Relaxed structures from a DFT study of an O vacancy near the interface of Al2O3 on In-terminated InAs(001)

They can include metastable forms and reference structures, such as a clean host or a free molecule. Learned potentials proposed many of the starting structures, and made any amorphous part.

A periodic cell (Al62As40H2In48O103), relaxed in r2SCAN:
255
Lattice="12.2171 0 0 0 12.2171 0 -0.1269 -0.2775 28.9809" pbc="T T T"
In 3.321 5.493 0.034
O 10.157 10.078 0.044
In 2.694 0.22 0.295
In 8.937 6.156 0.548
In 6.318 8.801 0.529
In 11.957 9.065 0.529
In 6.178 3.025 0.612
In 9.255 11.911 0.64
As 1.404 4.224 1.42
As 4.46 7.359 1.653
As 4.416 1.51 1.847
As 1.474 10.622 1.774
As 10.786 1.421 1.853
As 7.427 10.659 1.994
As 7.553 4.603 2.138
As 10.631 7.423 2.069
In 0.077 5.813 3.232
In 2.999 8.992 3.207
In 2.859 3.024 3.318
In 9.175 2.945 3.357
In 9.055 9.063 3.396
In 0.012 12.105 3.423
In 5.893 12.178 3.443
In 5.903 6.062 3.499
As 1.499 7.454 4.789
As 1.483 1.44 4.936
As 7.566 1.433 4.865
As 10.714 4.436 4.884
As 4.397 4.463 4.937
As 7.518 7.568 4.941
As 4.444 10.508 4.867
As 10.627 10.578 4.894
In 9.095 5.97 6.343
In 12.148 8.965 6.342
In 6.013 2.936 6.397
In 2.972 12.065 6.413
In 9.061 12.088 6.409
In 12.132 2.902 6.468
In 2.939 6.014 6.479
In 6.013 9.075 6.463
As 4.513 1.371 7.93
As 7.559 4.464 7.903
As 10.604 7.468 7.911
As 1.424 10.527 7.896
As 10.567 1.393 7.96
As 1.418 4.447 7.986
As 4.524 7.51 7.98
As 7.54 10.594 7.986
In 9.069 8.993 9.441
In 3 9.078 9.446
In 12.104 12.044 9.425
In 2.962 2.886 9.45
In 9.035 2.933 9.473
In 6.039 5.94 9.494
In 12.052 5.916 9.503
In 6.02 12.118 9.536
As 1.472 7.468 10.859
As 1.395 1.369 10.969
As 4.513 4.353 10.99
As 7.576 7.46 11.011
As 10.595 10.529 10.955
As 4.462 10.607 11.044
As 7.526 1.461 11.063
As 10.542 4.38 11.091
In 2.925 5.909 12.393
In 0.003 9.001 12.369
In 6.007 8.995 12.486
In 9.082 12.082 12.471
In 2.925 -0.049 12.574
In 12.079 2.798 12.583
In 9.064 5.965 12.639
In 5.97 2.904 12.682
As 4.364 7.473 13.882
As 10.82 7.473 13.905
As 7.477 10.632 13.933
As 1.44 4.384 14
As 1.375 10.571 13.99
As 10.619 1.212 14.188
As 7.405 4.536 14.232
As 4.404 1.381 14.255
In 9.2 9.128 15.151
In 8.732 2.581 15.363
In -0.007 5.906 15.535
In 2.92 9.098 15.486
In 3.129 3.246 15.642
In 5.615 5.982 15.678
H 8.223 7.683 15.664
In 5.856 11.85 15.7
In 11.975 11.687 15.757
O 7.167 1.302 16.001
O 4.72 10.054 16.111
O 10.993 9.876 16.253
O 3.946 4.974 16.608
O 10.83 5.065 16.709
O 1.34 6.655 17.03
O 6.364 7.492 16.958
O 3.766 7.651 17.062
O 1.187 0.062 17.231
Al 5.143 8.726 17.203
O 8.276 9.768 17.241
O 8.902 2.641 17.413
O 1.72 9.587 17.432
O 2.32 2.584 17.456
O 9.748 7.687 17.59
Al 7.951 8.024 17.558
Al 9.781 5.904 17.739
Al 2.987 6.09 17.692
Al 7.213 1.32 17.768
O 11.415 1.673 17.759
Al 10.742 9.154 17.838
O 5.978 0.034 17.934
O 8.128 5.307 17.869
Al 0.876 1.633 18.033
Al 1.312 8.049 18.123
Al 1.857 11.095 18.336
O 8.621 0.422 18.428
Al 8.651 10.915 18.497
Al 8.175 3.731 18.578
O 5.685 9.578 18.604
Al 9.94 1.701 18.671
O 6.679 2.75 18.733
O 10.415 10.639 18.756
O 11.999 8.447 18.935
O 3.408 11.412 18.93
Al 5.087 11.19 18.995
Al 2.826 3.088 19.095
O 2.553 4.832 19.081
O 2.489 7.35 19.228
O 7.596 7.671 19.314
O 5.487 5.096 19.437
O 10.035 5.868 19.479
O 1.481 2.093 19.731
O 0.79 11.464 19.83
O 9.151 2.953 19.854
Al 6.385 6.463 19.861
O 8.031 10.189 19.93
O 4.195 2.605 20.131
Al 5.759 3.509 20.055
Al 11.206 11.469 20.096
Al 6.571 9.122 20.185
O 10.622 0.888 20.275
O 5.286 7.777 20.345
O 11.512 3.415 20.375
O 0.25 6.192 20.39
Al 11.142 5.055 20.548
Al 3.572 7.862 20.502
Al 1.899 5.568 20.583
Al 11.644 7.824 20.594
Al 9.047 6.63 20.781
O 5.571 10.74 20.763
O 9.894 8.155 20.945
O 7.466 6.06 21.227
O 3.01 9.368 21.226
Al 1.632 -0.151 21.325
Al 10.115 2.341 21.291
Al 0.641 2.744 21.277
Al 8.926 9.719 21.398
O 10.626 10.474 21.45
O 3.078 6.502 21.503
O 3.379 0.006 21.595
O 5.969 1.069 21.622
O 6.704 3.574 21.568
Al 4.246 1.596 21.66
O 1.608 4.183 21.758
O 10.144 5.592 21.888
O 7.365 8.804 21.936
Al 4.138 10.576 21.944
O 0.299 8.278 22.005
O 1.03 1.244 22.167
Al 6.614 11.715 22.205
O 8.304 11.18 22.3
O 8.85 1.724 22.421
O 0.885 10.871 22.405
Al 1.717 9.295 22.503
Al 7.103 2.163 22.585
O 11.342 2.678 22.678
Al 7.074 5.162 22.699
O 3.911 2.648 22.971
O 5.27 5.179 22.973
Al 4.026 6.43 22.97
Al 11.459 10.617 23
O 4.832 7.944 23.146
O 5.419 10.904 23.178
Al 8.979 0.168 23.445
Al 6.541 8.179 23.397
O 10.849 0.025 23.465
Al 12.08 1.309 23.532
O 8.506 4.442 23.488
Al 1.45 4.539 23.6
O 0.064 5.623 23.568
O 3.065 10.387 23.586
Al 10.34 5.255 23.658
O 7.169 0.591 23.764
Al 4.83 3.742 23.918
Al 0.043 7.493 23.856
O 1.812 8.245 23.876
O 7.225 6.642 23.988
O 2.832 5.664 24.066
O 6.436 2.91 24.167
O 11.535 9.355 24.192
O 10.429 6.925 24.332
Al 4.31 11.327 24.434
O 4.541 0.707 25.025
O 6.593 9.095 24.993
O 8.93 11.351 24.957
O 0.697 1.029 25.116
Al 8.326 3.655 25.066
Al 2.709 9.215 25.08
Al 6.524 1.3 25.325
O 10.087 4.208 25.252
O 4.54 4.563 25.533
Al 7.502 10.484 25.571
Al 1.386 2.724 25.651
Al 3.43 5.988 25.732
O 0.38 7.589 25.738
Al 7.35 6.448 25.789
O 3.598 7.795 25.805
O 4.24 10.196 25.788
O 8.215 2.038 25.867
Al 12.028 9.361 25.919
O 1.474 10.237 25.979
O 7.293 4.661 26.147
Al 10.479 7.023 26.075
Al 5.231 8.466 26.209
O 6.476 11.772 26.229
O 11.426 11.038 26.343
Al 0.732 11.901 26.348
O 8.771 7.175 26.53
Al 9.735 11.222 26.548
Al 4.106 1.436 26.582
O 2.748 2.396 26.639
O 5.871 6.893 26.58
O 5.66 2.285 26.67
Al 5.698 4.082 26.766
Al 10.936 4.09 26.778
O 0.217 3.193 26.893
O 10.753 8.562 26.965
O 8.45 10.025 26.971
O 2.323 5.693 27.079
O 11.398 5.775 27.056
Al 5.129 11.029 27.122
Al 0.781 6.629 27.192
Al 8.765 1.848 27.579
O 4.057 0.031 27.722
O 9.54 0.269 27.696
O 5.532 9.449 27.739
Al 9.119 8.644 27.819
O 10.106 2.962 27.863
O 0.981 0.412 27.953
H 9.062 5.053 28.068
O 5.043 4.288 28.392
O 0.968 7.603 28.575
In 12.013 2.128 28.712
O 7.581 1.671 28.817
O 8.033 7.789 28.97

A periodic cell (Al62As40H2In48O103, charge +1, net moment 1 μB), relaxed in r2SCAN:
255
Lattice="12.2171 0 0 0 12.2171 0 -0.1269 -0.2775 28.9809" pbc="T T T"
In 3.323 5.5 0.023
O 10.145 10.05 0.032
In 2.677 0.228 0.297
In 11.951 9.038 0.54
In 6.178 3.039 0.643
In 8.928 6.153 0.56
In 6.301 8.822 0.562
In 9.266 11.885 0.658
As 1.405 4.242 1.423
As 4.446 7.359 1.656
As 4.404 1.514 1.843
As 1.455 10.626 1.764
As 10.765 1.403 1.884
As 7.421 10.666 2.007
As 10.613 7.425 2.083
As 7.554 4.617 2.154
In 2.983 8.997 3.208
In 2.851 3.02 3.324
In 0.057 5.815 3.251
In 9.16 2.944 3.379
In 9.044 9.063 3.422
In 0.013 12.096 3.444
In 5.874 -0.034 3.452
In 5.894 6.074 3.51
As 1.49 7.456 4.789
As 1.481 1.439 4.942
As 7.551 1.43 4.871
As 10.706 4.429 4.896
As 4.391 4.462 4.933
As 4.434 10.505 4.868
As 10.621 10.575 4.904
As 7.509 7.567 4.955
In 6.002 2.937 6.404
In 9.088 5.968 6.356
In 12.14 8.96 6.354
In 2.968 12.062 6.423
In 9.053 12.089 6.416
In 12.131 2.898 6.478
In 2.935 6.014 6.478
In 6.002 9.077 6.472
As 4.508 1.37 7.937
As 7.55 4.46 7.906
As 10.599 7.465 7.92
As 1.419 10.522 7.899
As 10.564 1.388 7.962
As 1.418 4.447 7.985
As 4.517 7.504 7.981
As 7.534 10.592 7.987
In 9.06 8.99 9.446
In 2.993 9.069 9.447
In 12.099 12.038 9.428
In 2.959 2.888 9.455
In 9.032 2.929 9.471
In 6.031 5.936 9.498
In 12.055 5.913 9.505
In 6.018 12.114 9.537
As 1.474 7.46 10.866
As 1.394 1.365 10.965
As 4.509 4.353 11
As 7.566 7.457 11.014
As 10.592 10.522 10.956
As 4.461 10.597 11.038
As 7.528 1.454 11.058
As 10.544 4.373 11.083
In 2.922 5.906 12.411
In -0.002 8.992 12.367
In 5.994 8.987 12.491
In 9.081 12.077 12.469
In 2.929 -0.056 12.559
In 12.078 2.792 12.576
In 9.073 5.963 12.621
In 5.973 2.892 12.674
As 4.365 7.464 13.911
As 10.817 7.463 13.907
As 7.474 10.624 13.926
As 1.434 4.369 14.003
As 1.377 10.569 13.976
As 10.623 1.205 14.184
As 4.422 1.352 14.244
As 7.431 4.516 14.212
In 9.199 9.124 15.139
In 8.745 2.57 15.367
In -0.017 5.889 15.533
In 2.92 9.113 15.478
In 3.14 3.208 15.609
In 5.676 5.957 15.652
H 8.213 7.684 15.674
In 11.98 11.682 15.738
In 5.874 11.831 15.706
O 7.179 1.294 16.006
O 4.715 10.039 16.13
O 10.994 9.874 16.238
O 3.976 4.95 16.543
O 10.823 5.065 16.719
O 1.353 6.63 17.027
O 6.349 7.479 16.966
O 1.185 0.056 17.224
O 3.736 7.642 17.154
Al 5.124 8.707 17.221
O 8.261 9.78 17.226
O 2.347 2.568 17.447
O 8.913 2.643 17.419
O 1.744 9.579 17.439
Al 7.944 8.035 17.539
Al 3.005 6.035 17.61
O 9.742 7.694 17.59
Al 9.77 5.911 17.738
Al 7.228 1.316 17.77
O 11.433 1.697 17.782
Al 10.754 9.152 17.821
O 5.997 0.025 17.939
O 8.116 5.308 17.878
Al 0.895 1.631 18.026
Al 1.343 8.03 18.116
Al 1.866 11.095 18.33
O 8.639 0.426 18.437
Al 8.655 10.917 18.483
Al 8.186 3.73 18.584
O 5.67 9.571 18.614
Al 9.952 1.709 18.679
O 6.694 2.742 18.743
O 10.419 10.636 18.744
O 12.011 8.44 18.907
O 3.41 11.431 18.935
O 2.583 4.834 19.02
Al 5.089 11.192 18.993
Al 2.855 3.088 19.076
O 2.413 7.323 19.329
O 7.596 7.68 19.301
O 5.487 5.086 19.439
O 10.029 5.862 19.478
O 1.503 2.112 19.731
Al 6.395 6.457 19.829
O 0.795 11.478 19.824
O 9.169 2.963 19.865
O 8.028 10.196 19.917
O 4.205 2.611 20.138
Al 5.774 3.503 20.056
Al 11.209 11.475 20.078
Al 6.577 9.118 20.173
O 10.639 0.896 20.291
O 5.294 7.765 20.35
O 11.52 3.415 20.421
O 0.235 6.194 20.389
Al 11.136 5.056 20.548
Al 1.931 5.682 20.46
Al 3.585 7.869 20.52
Al 11.643 7.834 20.565
Al 9.049 6.637 20.773
O 5.576 10.75 20.766
O 9.896 8.159 20.928
O 7.474 6.047 21.201
O 3.024 9.382 21.222
Al 1.632 -0.127 21.314
Al 10.134 2.349 21.305
Al 0.687 2.773 21.266
Al 8.931 9.723 21.376
O 10.624 10.482 21.431
O 3.1 6.496 21.527
O 3.377 0.024 21.598
O 5.963 1.073 21.645
O 6.72 3.562 21.572
Al 4.244 1.609 21.668
O 1.649 4.244 21.699
O 10.15 5.595 21.896
O 7.378 8.802 21.919
Al 4.138 10.596 21.943
O 0.281 8.307 21.981
O 1.036 1.272 22.173
Al 6.614 11.706 22.194
O 8.306 11.173 22.294
O 8.871 1.716 22.432
O 0.883 10.894 22.396
Al 1.708 9.31 22.468
Al 7.123 2.15 22.589
O 11.355 2.712 22.743
Al 7.096 5.144 22.671
O 3.868 2.671 22.975
O 5.303 5.159 22.987
Al 4.091 6.431 22.962
Al 11.458 10.604 22.976
O 4.854 7.953 23.162
O 5.423 10.902 23.182
Al 8.981 0.149 23.448
Al 1.572 4.771 23.423
Al 6.568 8.177 23.377
O 10.851 0.008 23.47
Al 12.059 1.294 23.513
O 8.516 4.425 23.491
O 0.101 5.643 23.597
O 3.058 10.411 23.581
Al 10.321 5.241 23.66
O 7.184 0.576 23.767
O 1.795 8.267 23.838
Al 4.849 3.717 23.922
O 7.25 6.633 23.939
Al 0.029 7.537 23.87
O 2.924 5.699 24.109
O 6.449 2.882 24.17
O 11.513 9.36 24.185
O 10.434 6.911 24.33
Al 4.31 11.341 24.429
O 4.531 0.722 25.016
O 6.597 9.064 24.992
O 8.927 11.329 24.962
O 0.684 1.07 25.121
Al 8.328 3.646 25.074
Al 2.653 9.249 25.059
Al 6.549 1.279 25.328
O 10.082 4.221 25.273
O 4.529 4.454 25.539
Al 7.493 10.465 25.564
Al 7.269 6.417 25.729
O 0.407 7.643 25.729
Al 1.387 2.601 25.839
Al 3.656 6.061 25.799
O 3.507 7.879 25.82
O 4.242 10.217 25.778
O 8.234 2.033 25.878
Al 11.99 9.363 25.921
O 1.441 10.278 25.959
O 7.269 4.649 26.143
Al 10.399 7.003 26.072
Al 5.163 8.497 26.136
O 6.466 11.755 26.221
O 5.625 6.784 26.313
O 11.397 11.038 26.363
Al 0.697 11.897 26.362
O 8.673 7.158 26.495
Al 4.148 1.392 26.605
Al 9.703 11.212 26.569
O 5.697 2.227 26.696
O 2.808 2.386 26.704
Al 5.696 4.009 26.768
Al 10.925 4.127 26.805
O 0.233 3.269 26.915
O 10.683 8.549 26.918
O 11.415 5.809 27.023
O 8.411 10.026 26.988
O 2.407 5.733 27.059
Al 0.83 6.654 27.145
Al 5.14 10.993 27.132
Al 8.773 1.849 27.598
O 4.066 -0.008 27.735
O 9.517 0.259 27.715
O 5.542 9.386 27.7
Al 9.08 8.64 27.822
O 0.977 0.479 27.924
O 10.137 2.949 27.868
H 9.144 5.087 28.066
O 5.053 4.283 28.385
O 0.962 7.613 28.548
O 7.592 1.717 28.837
In 11.996 2.166 28.796
O 7.983 7.759 28.94

A periodic cell (Al62As40H2In48O103, charge +1, net moment 1 μB), relaxed in r2SCAN:
255
Lattice="12.2171 0 0 0 12.2171 0 -0.1269 -0.2775 28.9809" pbc="T T T"
O 10.141 10.138 0.045
In 3.338 5.469 0.071
In 2.749 0.215 0.402
In 6.317 8.791 0.527
In 6.202 2.976 0.599
In 8.966 6.195 0.576
In 11.931 9.1 0.588
In 9.168 11.974 0.621
As 1.379 4.225 1.408
As 4.449 7.363 1.636
As 1.471 10.627 1.799
As 10.728 1.412 1.873
As 4.443 1.527 1.891
As 7.399 10.655 1.988
As 7.561 4.599 2.08
As 10.623 7.457 2.117
In 0.058 5.81 3.25
In 2.986 8.975 3.219
In 2.826 3.021 3.326
In 9.145 2.961 3.376
In 9.018 9.081 3.423
In -0.012 12.101 3.431
In 5.899 6.045 3.463
In 5.886 12.154 3.476
As 1.486 7.442 4.782
As 1.462 1.429 4.93
As 7.55 1.43 4.861
As 10.695 4.428 4.887
As 4.389 4.457 4.905
As 7.492 7.542 4.926
As 4.421 10.49 4.872
As 10.609 10.577 4.893
In 9.065 5.95 6.344
In 12.119 8.944 6.332
In 5.978 2.916 6.384
In 2.943 12.044 6.414
In 9.039 12.079 6.401
In 12.105 2.879 6.464
In 2.931 5.997 6.456
In 5.983 9.04 6.454
As 4.486 1.352 7.915
As 1.402 4.433 7.945
As 7.525 4.435 7.89
As 10.582 7.442 7.893
As 1.397 10.495 7.883
As 7.519 10.564 7.95
As 10.549 1.361 7.951
As 4.498 7.48 7.971
In 2.923 2.871 9.412
In 9.005 2.895 9.444
In 9.022 8.948 9.406
In 2.963 9.037 9.429
In 12.065 11.991 9.412
In 6.004 5.903 9.479
In 12.041 5.888 9.469
In 5.992 12.071 9.493
As 1.351 1.351 10.913
As 1.45 7.427 10.861
As 10.571 10.438 10.931
As 7.508 1.395 11.023
As 4.447 4.345 10.974
As 10.525 4.35 11.035
As 7.529 7.431 10.995
As 4.444 10.555 11.009
In 2.883 5.891 12.429
In -0.047 8.911 12.381
In 9.044 11.978 12.415
In 2.881 -0.086 12.466
In 12.031 2.756 12.531
In 5.938 8.929 12.48
In 5.914 2.844 12.576
In 9.057 5.929 12.562
As 1.365 10.532 13.921
As 7.453 10.528 13.925
As 1.365 4.348 13.993
As 4.338 7.425 13.977
As 10.781 7.374 13.95
As 10.601 1.109 14.103
As 7.38 4.481 14.101
As 4.383 1.288 14.153
In 8.61 2.425 15.088
In 9.176 9.054 15.17
In 3.181 3.209 15.468
In 2.889 9.122 15.464
In -0.026 5.844 15.614
In 5.754 5.928 15.647
In 5.793 11.752 15.63
In 11.971 11.6 15.676
H 8.253 7.558 15.762
O 7.059 1.233 15.866
O 4.672 9.984 16.195
O 10.991 9.807 16.253
O 4 4.926 16.476
O 1.418 6.691 16.986
O 6.322 7.433 17.044
O 11.138 5.051 17.119
O 1.18 0.073 17.187
O 8.818 2.59 17.152
O 2.397 2.616 17.338
Al 5.111 8.673 17.307
O 8.286 9.646 17.258
O 3.716 7.631 17.441
O 1.75 9.614 17.431
O 11.45 1.818 17.533
Al 3.027 5.994 17.507
Al 7.189 1.288 17.618
Al 7.976 7.874 17.555
O 8.23 5.348 17.7
O 9.79 7.629 17.707
Al 0.902 1.711 17.802
Al 10.764 9.106 17.843
O 5.958 0.033 17.888
Al 9.899 5.878 17.911
Al 1.398 8.06 18.125
O 8.638 0.37 18.218
Al 9.934 1.678 18.318
Al 8.157 3.738 18.302
Al 1.873 11.135 18.307
Al 8.646 10.86 18.445
O 6.694 2.746 18.609
O 5.713 9.606 18.639
O 10.407 10.587 18.763
O 12.033 8.437 18.925
Al 2.851 3.192 18.962
O 2.558 4.94 18.977
Al 5.088 11.221 18.982
O 3.401 11.457 18.968
O 5.517 5.1 19.324
O 7.619 7.619 19.383
O 1.373 2.29 19.52
O 9.258 2.982 19.512
O 2.192 7.445 19.555
O 9.845 5.765 19.683
O 0.79 11.501 19.811
Al 5.771 3.505 19.94
Al 6.292 6.484 19.899
O 8.044 10.219 19.938
O 10.626 0.89 20.006
Al 11.21 11.461 20.043
O 4.156 2.663 20.071
Al 6.566 9.177 20.215
Al 1.849 5.789 20.438
O 5.243 7.833 20.363
O 0.068 6.137 20.514
Al 3.528 7.92 20.591
Al 11.683 7.871 20.604
Al 8.857 6.815 20.768
O 5.589 10.839 20.767
Al 9.89 2.196 20.932
Al 10.924 5.069 20.859
Al 0.723 2.825 21.041
O 9.928 8.214 20.966
O 11.267 3.357 21.198
Al 1.61 -0.08 21.274
O 7.34 6.109 21.297
O 3.055 9.472 21.279
Al 8.947 9.791 21.415
O 6.656 3.59 21.457
O 3.09 6.489 21.547
O 10.638 10.617 21.516
O 3.328 0.141 21.611
O 1.58 4.267 21.559
O 5.922 1.19 21.729
Al 4.22 1.738 21.685
O 7.422 8.792 21.937
Al 4.158 10.731 21.921
O 0.854 1.368 22.008
O 0.345 8.375 22.016
O 9.908 5.647 22.152
O 8.92 1.702 22.267
O 8.304 11.23 22.323
Al 6.634 11.865 22.261
O 0.918 11.015 22.439
Al 1.764 9.42 22.553
Al 7.147 2.366 22.701
Al 6.998 5.099 22.694
O 3.597 2.786 22.927
O 5.228 5.125 23.02
Al 4.028 6.402 23.005
Al 11.502 10.785 23.062
O 4.907 7.867 23.203
O 5.418 11.013 23.185
Al 1.47 4.561 23.341
Al 9.045 0.242 23.433
Al 6.625 8.098 23.4
O 10.993 0.287 23.516
O 8.069 3.897 23.46
O 0.14 5.696 23.531
O 3.051 10.439 23.625
Al 0.265 1.312 23.689
O 7.292 0.705 23.773
Al 10.567 5.516 23.76
O 1.915 8.254 23.846
Al 0.157 7.647 23.879
Al 4.631 3.737 23.962
O 7.339 6.537 23.991
O 0.838 3.038 24.14
O 2.809 5.514 24.078
O 6.032 2.722 24.191
O 11.696 9.507 24.235
O 10.585 7.138 24.385
Al 4.31 11.328 24.467
O 6.68 9.079 24.947
O 9.05 11.361 24.91
O 4.469 0.692 25.088
Al 8.354 3.674 25.149
O 10.055 4.376 25.143
Al 2.759 9.188 25.128
O 0.972 0.786 25.232
Al 6.455 1.319 25.309
Al 7.575 10.495 25.508
O 4.526 4.593 25.588
Al 1.329 2.482 25.83
Al 3.402 5.966 25.77
Al 7.381 6.435 25.816
O 0.507 7.655 25.758
O 3.639 7.75 25.799
O 4.299 10.147 25.776
O 8.178 2.066 25.866
Al 12.099 9.37 26
Al 10.5 7.083 26.13
O 1.569 10.165 26.118
O 6.494 11.761 26.147
O 7.297 4.651 26.184
Al 5.287 8.467 26.192
O 8.802 7.19 26.503
O 11.509 11.029 26.452
Al 9.805 11.242 26.549
Al 0.861 11.782 26.532
Al 4.097 1.442 26.643
O 2.829 2.545 26.582
O 5.925 6.913 26.588
O 5.665 2.255 26.756
Al 5.687 4.059 26.787
Al 10.899 4.13 26.753
O 0.117 3.125 26.864
O 8.507 10.051 26.919
O 11.459 5.786 26.967
O 10.798 8.577 27.011
O 2.299 5.681 27.101
Al 5.171 11.031 27.112
Al 0.815 6.671 27.222
Al 8.74 1.838 27.569
O 4.057 0.004 27.728
O 9.594 0.31 27.66
O 5.598 9.458 27.717
O 10.009 3.035 27.792
Al 9.136 8.704 27.854
O 1.081 0.49 28.015
H 9.235 5.197 28.063
O 5.053 4.274 28.414
O 0.931 7.63 28.611
O 7.597 1.547 28.832
In 11.954 2.148 28.8
O 8.041 7.806 28.942
